DFT results

| compound | theory | result |
|---|---|---|
| rutile ruthenium dioxide (110)/cubic MgAu(110) | r2SCAN+rVV10 | work of separation 2.48 J m-2; shortest interatomic distance across the interface 2.00 angstrom; contact potential difference (CPD) 1.31 eV |
| fcc platinum(110)/orthorhombic strontium pyrotantalate (010) | r2SCAN+rVV10 | shortest interatomic distance across the interface 2.22 angstrom; interface dipole potential 1.70 eV |
| P6/mmm ZrB2(0001) on P63/mmc Ru(0001) | r2SCAN+rVV10 | work of separation 5.73 J m-2; shortest interatomic distance across the interface 2.25 angstrom; contact potential difference (CPD) 1.05 eV |
| Pmn21 Cu3PSe4(010) on P-3m1 Ho2O2Se(0001) | r2SCAN+rVV10 | work of separation 0.719 J m-2; shortest interatomic distance across the interface 2.02 angstrom; interface dipole potential 0.754 eV |